DFT results

Zn2NiTeO6 (C2/c)
functional: r2SCAN+U
valence-band hole effective mass at an angle of 9° to c: 2.3 m0
m$_{h}$* (9° from a*): 9.5 m0
b-axis hole effective mass: 12 m0

CaPdF6 (P-31c)
functional: DFT-r2SCAN
enthalpy of formation: -2.53 eV atom⁻¹

TlHgAuTe$_{2}$ (P2/c)
functional: r2SCAN+rVV10
V$_{zz}$(Tl): -11.7 ×10²¹ V/m²
thallium electric field gradient (EFG) asymmetry parameter: 0.50
V$_{zz}$(Te): -21.2 ×10²¹ V/m²
tellurium electric field gradient (EFG) asymmetry parameter: 0.33

Y2ZnO4 (Fd-3m)
functional: DFT-r2SCAN
d$_{NN}$(Zn–O): 2.09 Å
d$_{NN}$(Y–O): 2.27 Å

Mg$_{2}$ZnTeO$_{6}$ (R3)
functional: DFT-r2SCAN
stiffness coefficient c$_{15}$: 6.5 GPa

PdPtIn$_{2}$ (Fm-3m)
functional: DFT-r2SCAN
imaginary part of the interband dielectric function at 3 eV: 10
imaginary part of the interband dielectric function at 5 eV: 7.2

K$_{3}$As$_{2}$Br$_{6}$Cl$_{3}$ (P-3m1)
functional: r2SCAN+rVV10
effective mass of conduction electrons within the a–b plane: 0.32 m0
electron effective mass along the c axis: 0.47 m0

ScCo$_{2}$C (P6$_{2}$22)
functional: DFT-r2SCAN
μ$_{0M}$: 0.091 T
electron spin polarisation at ε$_{F}$: -26 %